First-principles data

| compound | case | method | result |
|---|---|---|---|
| fifth intermediate in the aqueous cleavage of the Si-N bond of Si(NH2)2(OH)-NHSiH3 (a cluster model of silicon nitride) by acid hydrolysis with H3O⁺ | 6 further explicit waters, etchant at 1 mol/L, associative path; at this point: adduct | B3LYP-D4/C-PCM | Si–N distance to the leaving group 1.863 angstrom |
| silicon nitride cluster model SiF3-NHSiH3 in the second intermediate state of its Si–N bond-breaking reaction with H3PO4 in water | 6 further explicit waters, etchant at 1 mol/L, associative path; at this point: adduct | B3LYP-D4/C-PCM | Si–N distance to the leaving group 1.935 angstrom; length of the new Si-O bond 1.643 angstrom; entering group–reaction centre–leaving group bond angle 94 ° |
| the third intermediate in the aqueous cleavage of the Si-N bond of Si(NH2)2(OH)-NHSiH3 (a cluster model of silicon nitride) by HF | 2 further explicit waters, etchant at 1 mol/L, associative path; at this point: adduct | B3LYP-D4/C-PCM | Si–N distance to the leaving group 1.729 angstrom |
| the second transition state in the aqueous cleavage of the Si-N bond of SiF3-N(CH3)2 (a cluster model of SiCN) by OH⁻ | 3 further explicit waters, etchant at 1 mol/L, associative path; at this point: H transfer | B3LYP-D4/C-PCM | Si–N distance to the leaving group 1.822 angstrom; magnitude of the imaginary wavenumber 884 1/cm |